Simulation summary

Formula, Case, Method, Remark, E_TS − E(separated reactants) [eV], ΔE‡ (from the adsorbed state) [eV], "Transition-state destabilization by the inhibitor (positive if raised), inhibited minus uninhibited surface at their respective best sites [eV]"
"methylated a-SiO2 slab modeling SiOCH, bearing 2.8 Si-CH3 groups and 1.4 OH groups per nm²", "reaction O-H* + CoCp2 → O-Co(C5H5)* + CpH (CoCp2 = bis(cyclopentadienyl)cobalt) at a full inhibitor layer of acetic acid (bound by AcOH + OH* → C2H3O2* + H2O; 0.7 per nm²), 1.45 nm² supercell", rev-vdW-DF2//r²SCAN+rVV10, "not checked against measurements; from a constrained structure, not a true saddle; one patch of a glass that a learned potential made; the slab may have a lower form; the true top may be higher", 1.16, 1.70, 0.57